Ga<sub>4</sub>Mn<sub>3</sub>N<sub>10</sub>Si<sub>3</sub> (P1, No. 1) was studied in DFT (r2SCAN), where its calculated energy gap equals 1.65 eV.
Within hybrid DFT (HSE06), Li2Sr2W3O12 (R32) is found to have a calculated energy gap of 6.26 eV.